Computed values

Compound  Space group  Functional  Electron band mass [m₀]
C$_{12}$H$_{8}$N$_{2}$Se$_{4}$  No. 2  rVV10  0.48